Calculated properties

Formula & Space group & Case & Theory & Remark & Result \\
\hline
Hg$_5$CdS$_4$Se$_2$ & P1 & - & r²SCAN+D3(BJ) & - & polycrystalline transverse sound velocity 1.383 km/s; θ$_D$ from the mean sound velocity 157.9 K \\
Ag$_2$CuC$_3$N$_3$S$_3$ & Cm & under biaxial strain of +3.6% in the (001) plane, other dimensions fixed & PBEsol & - & calculated minimum direct energy gap 2.208 eV \\
B$_4$AsN$_3$ & P-43m & - & PBEsol & - & calculated E$_{gap}$ 0.40 eV \\
In$_5$P$_2$Bi$_3$ & I-4m2 & - & r²SCAN+D3(BJ)-ATM & - & enthalpy of formation -0.10 eV atom⁻¹ \\
PbCaBa$_2$Se$_4$ & P2/m & - & optPBE-vdW & doubtful & average electron effective mass 0.48 m0 \\
Ga$_7$P$_2$As$_4$Sb & R3m & - & AM05 & doubtful: it includes the strain energy of another functional's geometry & enthalpy of formation -0.29 eV atom⁻¹ \\
AlTi$_4$ & I4/m & at the lattice parameters of Zr$_4$Al & optB88-vdW & - & magnetic moment per atom 0.16 μB/atom \\
SnCdMgS$_3$ & P3m1 & under biaxial strain of +1% in the (11-20) plane & HSE06 & - & atomic volume 21.1 Å³/atom \\
Ru$_3$ZrSi$_2$ & P6/mmm & - & HSE06 & - & calculated E$_{gap}$ 0.00 eV \\
B$_2$NP & R3m & under biaxial strain of +4.5% in the (10-10) plane & HSE06 & - & length of lattice vector c 15.03 Å; density 2.958 g/cm³; average distance from each atom to its closest neighbor 1.695 Å; distance from boron to the closest atom in its first coordination shell 1.624 Å; longest center-to-vertex distance in the B coordination polyhedron 2.059 Å; strain perpendicular to the (10-10) plane -1.297 % \\
TiSiP$_2$ & Pm & - & PET-OMAD-S (machine-learned potential) & - & min. optical phonon freq. at Γ (imag. as negative) 61.74 cm⁻¹ \\
ordered MgPb$_2$Te$_{0.5}$S$_{0.5}$Se$_2$ & C2/m & - & HSE06 & - & average electron effective mass 0.21 m0 \\